Formula; System; Theory; Remark; Result
bare (100) face of TiN; "reaction Mo(cht)(CO)3 → Mo(cht)(CO)2* + CO* (Mo(cht)(CO)3 = tricarbonyl(cycloheptatriene)molybdenum) at a full inhibitor layer of trimethoxy(propyl)silane (bound by Si(nPr)(OMe)3 → SiC5H13O2* + CH3O*; 1.7 per nm²), 1.78 nm² supercell, gas pressure 10 Pa"; transition-state theory on rev-vdW-DF2//r²SCAN+rVV10; "not checked against measurements; the product can fall back, so it assumes a further step that takes 1 s; the top may be a constrained point on the way into the layer; with estimated vibrations"; "log10(r_net / s⁻¹) per site at 150 °C, competing reactions neglected -18.6; log10(r_net / s⁻¹) per site at 250 °C, competing reactions neglected -18.0; log10(r_net / s⁻¹) per site at 350 °C, competing reactions neglected -17.5"
0.50 ML O/W(110) in the (2×1) phase (3-fold hollow sites); "reaction Ru(tmm)(CO)3 → Ru(tmm)(CO)2* + CO* (Ru(tmm)(CO)3 = tricarbonyl(trimethylenemethane)ruthenium) at a full inhibitor layer of (dimethylamino)trimethylsilane (bound by SiMe3(NMe2) → SiC3H9* + C2H6N*; 1.2 per nm²), less one molecule per cell,, 1.70 nm² supercell, gas pressure 10 Pa"; transition-state theory on rev-vdW-DF2//r²SCAN+rVV10; "not checked against measurements; from a constrained structure, not a true saddle; other bonds change too; the product can fall back, so it assumes a further step that takes 1 s; the top may be a constrained point on the way into the layer; with estimated vibrations"; "log10(r_net / s⁻¹) per site at 150 °C, competing reactions neglected -11.1; log10(r_net / s⁻¹) per site at 250 °C, competing reactions neglected -11.9; log10(r_net / s⁻¹) per site at 350 °C, competing reactions neglected -12.5"
amorphous Si3N4 surface with 4.3 F atoms and 4.3 NH groups per nm²; reaction N-H* + RuCp2 → N-Ru(C5H5)* + CpH (RuCp2 = bis(cyclopentadienyl)ruthenium), 1.16 nm² supercell, gas pressure 10 Pa; transition-state theory on optB88-vdW//r²SCAN+rVV10; "r2SCAN+rVV10 missed its lab check on sticking probabilities; a higher saddle may lie on the way; its edge-sharing tetrahedra may be unusually reactive; one patch of a glass that a learned potential made; the product can fall back, so it assumes a further step that takes 1 s; the slab has a lower form"; "log10(r_net / s⁻¹) per site at 150 °C, competing reactions neglected -20.5; log10(r_net / s⁻¹) per site at 250 °C, competing reactions neglected -16.0; log10(r_net / s⁻¹) per site at 350 °C, competing reactions neglected -12.7; log10(r_net / s⁻¹) per site at 450 °C, competing reactions neglected -10.5"
hydroxylated monoclinic ZrO2 (-111) surface with a bridging OH density of 4.5 nm⁻²; reaction O-H* + Ru(cymene)(chd) → O-Ru(cymene)(chd·H)* (Ru(cymene)(chd) = (1,3-cyclohexadiene)(p-cymene)ruthenium), 1.33 nm² supercell, gas pressure 10 Pa; transition-state theory on HSE06-D3(BJ)//r²SCAN+rVV10; "r2SCAN+rVV10 missed its lab check on sticking probabilities; a lower path may exist; the product can fall back, so it assumes a further step that takes 1 s; the saddle may be that of another motion; with estimated vibrations"; "log10(r_net / s⁻¹) per site at 150 °C, competing reactions neglected -13.8; log10(r_net / s⁻¹) per site at 250 °C, competing reactions neglected -12.8; log10(r_net / s⁻¹) per site at 350 °C, competing reactions neglected -13.2; log10(r_net / s⁻¹) per site at 450 °C, competing reactions neglected -13.4"
amorphous HfO2 with 6.7 OH per nm²; reaction O-H* + Si3H8 → O-SiH2(SiH3)* + SiH4, 1.19 nm² cell, gas at 10 Pa; transition-state theory on ωB97M-V//r²SCAN+rVV10; "r2SCAN+rVV10 missed its lab check on sticking probabilities; one patch of a glass that a learned potential made; with estimated vibrations"; "log10(r_net / s⁻¹) per site at 150 °C, competing reactions neglected -6.3; log10(r_net / s⁻¹) per site at 250 °C, competing reactions neglected -5.5; log10(r_net / s⁻¹) per site at 350 °C, competing reactions neglected -4.9; log10(r_net / s⁻¹) per site at 450 °C, competing reactions neglected -4.5"
clean Cu(111); "reaction Ru(C6H6)(chd) → C12H13Ru* + H* (by C-H scission; Ru(C6H6)(chd) = (benzene)(1,3-cyclohexadiene)ruthenium) at a full inhibitor layer of butanethiol (bound by BuSH → C4H9S* + ½ H2; 6.1 per nm²), less one molecule per cell,, 1.48 nm² supercell, gas pressure 10 Pa"; transition-state theory on rev-vdW-DF2//r²SCAN+rVV10; "not checked against measurements; assumes that the H is carried off; with estimated vibrations"; "log10(r_net / s⁻¹) per site at 150 °C, competing reactions neglected -28.9; log10(r_net / s⁻¹) per site at 250 °C, competing reactions neglected -23.5; log10(r_net / s⁻¹) per site at 350 °C, competing reactions neglected -19.8"
clean Ru(0001); "reaction [C6H5N]H* + Hf(OtBu)4 → [C6H5N]Hf(OtBu)3* + tBuOH (Hf(OtBu)4 = tetrakis(tert-butoxo)hafnium) at a full inhibitor layer of aniline (bound by aniline → C6H6N* + ½ H2; 1.9 per nm²), 1.57 nm² supercell, gas pressure 10 Pa"; transition-state theory on rev-vdW-DF2//r²SCAN+rVV10; "not checked against measurements; with estimated vibrations"; "log10(r_net / s⁻¹) per site at 150 °C, competing reactions neglected -0.4; log10(r_net / s⁻¹) per site at 250 °C, competing reactions neglected -1.4; log10(r_net / s⁻¹) per site at 350 °C, competing reactions neglected -2.0"
bare Mo(110); "reaction [O]* + Ru(tmm)(CO)3 → [O]Ru(tmm)(CO)2* + CO (Ru(tmm)(CO)3 = tricarbonyl(trimethylenemethane)ruthenium) at a full inhibitor layer of acetic acid (bound by AcOH → C2H3O* + O* + ½ H2; 3.9 per nm²), less one molecule per cell,, 1.54 nm² cell, gas at 10 Pa"; transition-state theory on r²SCAN+rVV10; "not checked against measurements; from a constrained structure, not a true saddle; the product can fall back, so it assumes a further step that takes 1 s; the top may be a constrained point on the way into the layer; with estimated vibrations"; "log10(r_net / s⁻¹) per site at 150 °C, competing reactions neglected 0.6; log10(r_net / s⁻¹) per site at 250 °C, competing reactions neglected -2.6; log10(r_net / s⁻¹) per site at 350 °C, competing reactions neglected -3.9"
amorphous Al2O3 with 7.2 OH per nm²; reaction butanal → butanal* (bound by its C and its O, with one of the surface's OH pulled off it and onto the C in the product's settled form), 1.11 nm² cell, gas at 10 Pa; transition-state theory on optB88-vdW//r²SCAN+rVV10; "r2SCAN+rVV10 missed its lab check on sticking probabilities; includes a surface proton's move; one patch of a glass that a learned potential made; the product can fall back, so it assumes a further step that takes 1 s; the slab has a lower form"; "log10(r_net / s⁻¹) per site at 150 °C, competing reactions neglected -6.1; log10(r_net / s⁻¹) per site at 250 °C, competing reactions neglected -7.0; log10(r_net / s⁻¹) per site at 350 °C, competing reactions neglected -8.2; log10(r_net / s⁻¹) per site at 450 °C, competing reactions neglected -9.1"
bare C54-phase TiSi2(001); "reaction HfCp(OMe)3 → C8H13HfO3* + H* (by C-H scission; HfCp(OMe)3 = (cyclopentadienyl)trimethoxohafnium), 1.57 nm² supercell, gas pressure 10 Pa"; transition-state theory on optB88-vdW//r²SCAN+rVV10; "r2SCAN+rVV10 missed its lab check on sticking probabilities; assumes that the H is carried off; other bonds change too; the slab has a lower form"; "log10(r_net / s⁻¹) per site at 150 °C, competing reactions neglected 3.3; log10(r_net / s⁻¹) per site at 250 °C, competing reactions neglected 4.1; log10(r_net / s⁻¹) per site at 350 °C, competing reactions neglected 4.1; log10(r_net / s⁻¹) per site at 450 °C, competing reactions neglected 4.0"
dried amorphous SiO2, with strained, exposed Si and 1.4 free OH per nm²; reaction O-H* + RuCp2 → O-Ru(C5H5)* + CpH (RuCp2 = bis(cyclopentadienyl)ruthenium), 1.45 nm² cell, gas at 10 Pa; transition-state theory on ωB97M-V//r²SCAN+rVV10; "r2SCAN+rVV10 missed its lab check on sticking probabilities; one patch of a glass that a learned potential made; the slab has a lower form"; "log10(r_net / s⁻¹) per site at 150 °C, competing reactions neglected -19.2; log10(r_net / s⁻¹) per site at 250 °C, competing reactions neglected -14.7; log10(r_net / s⁻¹) per site at 350 °C, competing reactions neglected -12.0; log10(r_net / s⁻¹) per site at 450 °C, competing reactions neglected -10.3"
hydroxylated wurtzite ZnO(0001) (5.6 bridging OH/nm²); "reaction HfCl4 → HfCl3* + Cl* at a full inhibitor layer of aniline (bound by aniline + OH* → C6H6N* + H2O; 4.9 per nm²), less one molecule per cell,, 1.44 nm² supercell, gas pressure 10 Pa"; transition-state theory on optB88-vdW//r²SCAN+rVV10; "not checked against measurements; a product has no bond to the surface, and might desorb; a surface atom is drawn up, over an unknown barrier; from a constrained structure, not a true saddle; other bonds change too; the polar slab has an unscreened field; the top may be a constrained point on the way into the layer; with estimated vibrations"; "log10(r_net / s⁻¹) per site at 150 °C, competing reactions neglected -6.4; log10(r_net / s⁻¹) per site at 250 °C, competing reactions neglected -5.4; log10(r_net / s⁻¹) per site at 350 °C, competing reactions neglected -4.7"